Li2AgSn in Fm-3m, r2SCAN structure
functional: r²SCAN with spin–orbit coupling + Boltzmann transport with a constant mean free path
remark: not checked against measurements; the lattice has imaginary phonons at 295 K in one or more functionals
[ρ(B) − ρ(0)]/ρ(0) (orbital, B ⊥ J, mean of three axes, Bλ = 100 T nm): 0.56 %
[ρ(B) − ρ(0)]/ρ(0) (orbital, B ⊥ J, mean of three axes, Bλ = 1000 T nm): 28 %
longitudinal Lorentz-force magnetoresistance Δρ/ρ0 (three-axis mean, B × mean free path = 100 T nm): 0.26 %
longitudinal Lorentz-force magnetoresistance Δρ/ρ0 (three-axis mean, B × mean free path = 1000 T nm): 12 %

rock-salt lutetium bismuthide, r2SCAN structure
functional: r²SCAN with spin–orbit coupling + Boltzmann transport with a constant mean free path
remark: not checked against measurements; without dispersion, so weakly bound layers or chains may lie too far apart
[ρ(B) − ρ(0)]/ρ(0) (orbital, B ⊥ J, mean of three axes, Bλ = 100 T nm): 1.2 %
[ρ(B) − ρ(0)]/ρ(0) (orbital, B ⊥ J, mean of three axes, Bλ = 1000 T nm): 68 %
longitudinal Lorentz-force magnetoresistance Δρ/ρ0 (three-axis mean, B × mean free path = 100 T nm): 0.090 %
longitudinal Lorentz-force magnetoresistance Δρ/ρ0 (three-axis mean, B × mean free path = 1000 T nm): 2.6 %

C40 niobium digermanide, r2SCAN structure
functional: PBEsol + Boltzmann transport with a constant mean free path
remark: not checked against measurements
[ρ(B) − ρ(0)]/ρ(0) (orbital, B ⊥ J, mean of three axes, Bλ = 100 T nm): 1.3 %
[ρ(B) − ρ(0)]/ρ(0) (orbital, B ⊥ J, mean of three axes, Bλ = 1000 T nm): 41 %
longitudinal Lorentz-force magnetoresistance Δρ/ρ0 (three-axis mean, B × mean free path = 100 T nm): 0.62 %
longitudinal Lorentz-force magnetoresistance Δρ/ρ0 (three-axis mean, B × mean free path = 1000 T nm): 19 %

lanthanum rhodium silicide LaRhSi in P213, r2SCAN structure
functional: PBEsol + Boltzmann transport with a constant mean free path
remark: not checked against measurements
[ρ(B) − ρ(0)]/ρ(0) (orbital, B ⊥ J, mean of three axes, Bλ = 100 T nm): 0.85 %
[ρ(B) − ρ(0)]/ρ(0) (orbital, B ⊥ J, mean of three axes, Bλ = 1000 T nm): 44 %
longitudinal Lorentz-force magnetoresistance Δρ/ρ0 (three-axis mean, B × mean free path = 100 T nm): 0.34 %
longitudinal Lorentz-force magnetoresistance Δρ/ρ0 (three-axis mean, B × mean free path = 1000 T nm): 12 %

calcium indium nitride Ca4In2N in I41/amd, r2SCAN structure
functional: HSE06 + Boltzmann transport with a constant mean free path
remark: not checked against measurements
[ρ(B) − ρ(0)]/ρ(0) (orbital, B ⊥ J, mean of three axes, Bλ = 100 T nm): 1.2 %
[ρ(B) − ρ(0)]/ρ(0) (orbital, B ⊥ J, mean of three axes, Bλ = 1000 T nm): 38 %
longitudinal Lorentz-force magnetoresistance Δρ/ρ0 (three-axis mean, B × mean free path = 100 T nm): 0.036 %
longitudinal Lorentz-force magnetoresistance Δρ/ρ0 (three-axis mean, B × mean free path = 1000 T nm): 0.33 %

ScRh3B in Pm-3m, r2SCAN structure
functional: r²SCAN + Boltzmann transport with a constant mean free path
remark: not checked against measurements
[ρ(B) − ρ(0)]/ρ(0) (orbital, B ⊥ J, mean of three axes, Bλ = 100 T nm): 0.94 %
[ρ(B) − ρ(0)]/ρ(0) (orbital, B ⊥ J, mean of three axes, Bλ = 1000 T nm): 26 %
longitudinal Lorentz-force magnetoresistance Δρ/ρ0 (three-axis mean, B × mean free path = 100 T nm): 0.78 %
longitudinal Lorentz-force magnetoresistance Δρ/ρ0 (three-axis mean, B × mean free path = 1000 T nm): 20 %

bismuth copper sulfide Bi7Cu4S12 in C2/m, r2SCAN structure, axes b < c < a
functional: r²SCAN + Boltzmann transport with a constant mean free path
remark: not checked against measurements
[ρ(B) − ρ(0)]/ρ(0) (orbital, B ⊥ J, mean of three axes, Bλ = 100 T nm): 1.5 %
[ρ(B) − ρ(0)]/ρ(0) (orbital, B ⊥ J, mean of three axes, Bλ = 1000 T nm): 50 %
longitudinal Lorentz-force magnetoresistance Δρ/ρ0 (three-axis mean, B × mean free path = 100 T nm): 0.72 %
longitudinal Lorentz-force magnetoresistance Δρ/ρ0 (three-axis mean, B × mean free path = 1000 T nm): 16 %

L12 NbRu3, r2SCAN structure
functional: r²SCAN with spin–orbit coupling + Boltzmann transport with a constant mean free path
remark: not checked against measurements
[ρ(B) − ρ(0)]/ρ(0) (orbital, B ⊥ J, mean of three axes, Bλ = 100 T nm): 0.72 %
[ρ(B) − ρ(0)]/ρ(0) (orbital, B ⊥ J, mean of three axes, Bλ = 1000 T nm): 20 %
longitudinal Lorentz-force magnetoresistance Δρ/ρ0 (three-axis mean, B × mean free path = 100 T nm): 0.32 %
longitudinal Lorentz-force magnetoresistance Δρ/ρ0 (three-axis mean, B × mean free path = 1000 T nm): 5.9 %

CrB-type strontium monogermanide in Cmcm, r2SCAN structure, axes c < a < b
functional: LAK + Boltzmann transport with a constant mean free path
remark: not checked against measurements
[ρ(B) − ρ(0)]/ρ(0) (orbital, B ⊥ J, mean of three axes, Bλ = 100 T nm): 1.2 %
[ρ(B) − ρ(0)]/ρ(0) (orbital, B ⊥ J, mean of three axes, Bλ = 1000 T nm): 61 %
longitudinal Lorentz-force magnetoresistance Δρ/ρ0 (three-axis mean, B × mean free path = 100 T nm): 0.26 %
longitudinal Lorentz-force magnetoresistance Δρ/ρ0 (three-axis mean, B × mean free path = 1000 T nm): 5.6 %

Pt5SiSb in P4/mmm, r2SCAN structure
functional: HSE06 + Boltzmann transport with a constant mean free path
remark: not checked against measurements
[ρ(B) − ρ(0)]/ρ(0) (orbital, B ⊥ J, mean of three axes, Bλ = 100 T nm): 1.1 %
[ρ(B) − ρ(0)]/ρ(0) (orbital, B ⊥ J, mean of three axes, Bλ = 1000 T nm): 33 %
longitudinal Lorentz-force magnetoresistance Δρ/ρ0 (three-axis mean, B × mean free path = 100 T nm): 0.40 %
longitudinal Lorentz-force magnetoresistance Δρ/ρ0 (three-axis mean, B × mean free path = 1000 T nm): 12 %

Hf-Au compound Hf2Au in I4/mmm, r2SCAN structure
functional: LAK + Boltzmann transport with a constant mean free path
remark: not checked against measurements
[ρ(B) − ρ(0)]/ρ(0) (orbital, B ⊥ J, mean of three axes, Bλ = 100 T nm): 0.76 %
[ρ(B) − ρ(0)]/ρ(0) (orbital, B ⊥ J, mean of three axes, Bλ = 1000 T nm): 25 %
longitudinal Lorentz-force magnetoresistance Δρ/ρ0 (three-axis mean, B × mean free path = 100 T nm): 0.53 %
longitudinal Lorentz-force magnetoresistance Δρ/ρ0 (three-axis mean, B × mean free path = 1000 T nm): 14 %

potassium nickel arsenide K2Ni12As7 in P-6, r2SCAN structure
functional: PBEsol + Boltzmann transport with a constant mean free path
remark: not checked against measurements
[ρ(B) − ρ(0)]/ρ(0) (orbital, B ⊥ J, mean of three axes, Bλ = 100 T nm): 2.6 %
[ρ(B) − ρ(0)]/ρ(0) (orbital, B ⊥ J, mean of three axes, Bλ = 1000 T nm): 77 %
longitudinal Lorentz-force magnetoresistance Δρ/ρ0 (three-axis mean, B × mean free path = 100 T nm): 1.3 %
longitudinal Lorentz-force magnetoresistance Δρ/ρ0 (three-axis mean, B × mean free path = 1000 T nm): 26 %

lutetium thallium carbide Lu3TlC in Pm-3m, r2SCAN structure
functional: PBEsol + Boltzmann transport with a constant mean free path
remark: not checked against measurements; its Fermi surface is small, so slight doping could change this greatly
[ρ(B) − ρ(0)]/ρ(0) (orbital, B ⊥ J, mean of three axes, Bλ = 100 T nm): 8.0 %
[ρ(B) − ρ(0)]/ρ(0) (orbital, B ⊥ J, mean of three axes, Bλ = 1000 T nm): 220 %
longitudinal Lorentz-force magnetoresistance Δρ/ρ0 (three-axis mean, B × mean free path = 100 T nm): 2.0 %
longitudinal Lorentz-force magnetoresistance Δρ/ρ0 (three-axis mean, B × mean free path = 1000 T nm): 16 %

hcp thallium metal, r2SCAN structure
functional: r²SCAN with spin–orbit coupling + Boltzmann transport with a constant mean free path
remark: not checked against measurements
[ρ(B) − ρ(0)]/ρ(0) (orbital, B ⊥ J, mean of three axes, Bλ = 100 T nm): 0.62 %
[ρ(B) − ρ(0)]/ρ(0) (orbital, B ⊥ J, mean of three axes, Bλ = 1000 T nm): 19 %
longitudinal Lorentz-force magnetoresistance Δρ/ρ0 (three-axis mean, B × mean free path = 100 T nm): 0.23 %
longitudinal Lorentz-force magnetoresistance Δρ/ρ0 (three-axis mean, B × mean free path = 1000 T nm): 8.4 %

tungsten osmium boride W2OsB2 in Pnnm, r2SCAN structure, axes c < a < b
functional: PBEsol + Boltzmann transport with a constant mean free path
remark: not checked against measurements
[ρ(B) − ρ(0)]/ρ(0) (orbital, B ⊥ J, mean of three axes, Bλ = 100 T nm): 3.8 %
[ρ(B) − ρ(0)]/ρ(0) (orbital, B ⊥ J, mean of three axes, Bλ = 1000 T nm): 73 %
longitudinal Lorentz-force magnetoresistance Δρ/ρ0 (three-axis mean, B × mean free path = 100 T nm): 2.2 %
longitudinal Lorentz-force magnetoresistance Δρ/ρ0 (three-axis mean, B × mean free path = 1000 T nm): 31 %

shandite-type Pd3Tl2S2, r2SCAN structure
functional: LAK + Boltzmann transport with a constant mean free path
remark: not checked against measurements
[ρ(B) − ρ(0)]/ρ(0) (orbital, B ⊥ J, mean of three axes, Bλ = 100 T nm): 3.1 %
[ρ(B) − ρ(0)]/ρ(0) (orbital, B ⊥ J, mean of three axes, Bλ = 1000 T nm): 88 %
longitudinal Lorentz-force magnetoresistance Δρ/ρ0 (three-axis mean, B × mean free path = 100 T nm): 1.8 %
longitudinal Lorentz-force magnetoresistance Δρ/ρ0 (three-axis mean, B × mean free path = 1000 T nm): 42 %

lutetium platinum arsenide LuPtAs in P63/mmc, r2SCAN structure
functional: HSE06 + Boltzmann transport with a constant mean free path
remark: not checked against measurements
[ρ(B) − ρ(0)]/ρ(0) (orbital, B ⊥ J, mean of three axes, Bλ = 100 T nm): 0.48 %
[ρ(B) − ρ(0)]/ρ(0) (orbital, B ⊥ J, mean of three axes, Bλ = 1000 T nm): 19 %
longitudinal Lorentz-force magnetoresistance Δρ/ρ0 (three-axis mean, B × mean free path = 100 T nm): 0.17 %
longitudinal Lorentz-force magnetoresistance Δρ/ρ0 (three-axis mean, B × mean free path = 1000 T nm): 5.0 %

palladium zinc phosphide Pd5ZnP in P4/mmm, r2SCAN structure
functional: r²SCAN + Boltzmann transport with a constant mean free path
remark: not checked against measurements
[ρ(B) − ρ(0)]/ρ(0) (orbital, B ⊥ J, mean of three axes, Bλ = 100 T nm): 1.1 %
[ρ(B) − ρ(0)]/ρ(0) (orbital, B ⊥ J, mean of three axes, Bλ = 1000 T nm): 34 %
longitudinal Lorentz-force magnetoresistance Δρ/ρ0 (three-axis mean, B × mean free path = 100 T nm): 0.41 %
longitudinal Lorentz-force magnetoresistance Δρ/ρ0 (three-axis mean, B × mean free path = 1000 T nm): 11 %

lanthanum ruthenium silicide LaRu3Si2 in P6/mmm, r2SCAN structure
functional: HSE06 + Boltzmann transport with a constant mean free path
remark: not checked against measurements
[ρ(B) − ρ(0)]/ρ(0) (orbital, B ⊥ J, mean of three axes, Bλ = 100 T nm): 0.79 %
[ρ(B) − ρ(0)]/ρ(0) (orbital, B ⊥ J, mean of three axes, Bλ = 1000 T nm): 39 %
longitudinal Lorentz-force magnetoresistance Δρ/ρ0 (three-axis mean, B × mean free path = 100 T nm): 0.16 %
longitudinal Lorentz-force magnetoresistance Δρ/ρ0 (three-axis mean, B × mean free path = 1000 T nm): 6.5 %

Y3Rh2Si3 in Cmcm, r2SCAN structure, axes a < b < c
functional: r²SCAN + Boltzmann transport with a constant mean free path
remark: not checked against measurements
[ρ(B) − ρ(0)]/ρ(0) (orbital, B ⊥ J, mean of three axes, Bλ = 100 T nm): 2.1 %
[ρ(B) − ρ(0)]/ρ(0) (orbital, B ⊥ J, mean of three axes, Bλ = 1000 T nm): 50 %
longitudinal Lorentz-force magnetoresistance Δρ/ρ0 (three-axis mean, B × mean free path = 100 T nm): 0.83 %
longitudinal Lorentz-force magnetoresistance Δρ/ρ0 (three-axis mean, B × mean free path = 1000 T nm): 11 %

A15 V3As in Pm-3n, r2SCAN structure
functional: r²SCAN + Boltzmann transport with a constant mean free path
remark: not checked against measurements
[ρ(B) − ρ(0)]/ρ(0) (orbital, B ⊥ J, mean of three axes, Bλ = 100 T nm): 4.6 %
[ρ(B) − ρ(0)]/ρ(0) (orbital, B ⊥ J, mean of three axes, Bλ = 1000 T nm): 96 %
longitudinal Lorentz-force magnetoresistance Δρ/ρ0 (three-axis mean, B × mean free path = 100 T nm): 1.4 %
longitudinal Lorentz-force magnetoresistance Δρ/ρ0 (three-axis mean, B × mean free path = 1000 T nm): 17 %

hafnium cobalt silicide HfCo2Si2 in I4/mmm, r2SCAN structure
functional: HSE06 + Boltzmann transport with a constant mean free path
remark: not checked against measurements
[ρ(B) − ρ(0)]/ρ(0) (orbital, B ⊥ J, mean of three axes, Bλ = 100 T nm): 0.79 %
[ρ(B) − ρ(0)]/ρ(0) (orbital, B ⊥ J, mean of three axes, Bλ = 1000 T nm): 30 %
longitudinal Lorentz-force magnetoresistance Δρ/ρ0 (three-axis mean, B × mean free path = 100 T nm): 0.34 %
longitudinal Lorentz-force magnetoresistance Δρ/ρ0 (three-axis mean, B × mean free path = 1000 T nm): 11 %

SrCu2Sn2 in C2/m, r2SCAN structure, axes b < c < a
functional: LAK + Boltzmann transport with a constant mean free path
remark: not checked against measurements
[ρ(B) − ρ(0)]/ρ(0) (orbital, B ⊥ J, mean of three axes, Bλ = 100 T nm): 1.2 %
[ρ(B) − ρ(0)]/ρ(0) (orbital, B ⊥ J, mean of three axes, Bλ = 1000 T nm): 35 %
longitudinal Lorentz-force magnetoresistance Δρ/ρ0 (three-axis mean, B × mean free path = 100 T nm): 0.54 %
longitudinal Lorentz-force magnetoresistance Δρ/ρ0 (three-axis mean, B × mean free path = 1000 T nm): 14 %

Y-Pt-Ga compound Y4PtGa12 in Im-3m, r2SCAN structure
functional: r²SCAN + Boltzmann transport with a constant mean free path
remark: not checked against measurements
[ρ(B) − ρ(0)]/ρ(0) (orbital, B ⊥ J, mean of three axes, Bλ = 100 T nm): 8.5 %
[ρ(B) − ρ(0)]/ρ(0) (orbital, B ⊥ J, mean of three axes, Bλ = 1000 T nm): 210 %
longitudinal Lorentz-force magnetoresistance Δρ/ρ0 (three-axis mean, B × mean free path = 100 T nm): 5.4 %
longitudinal Lorentz-force magnetoresistance Δρ/ρ0 (three-axis mean, B × mean free path = 1000 T nm): 36 %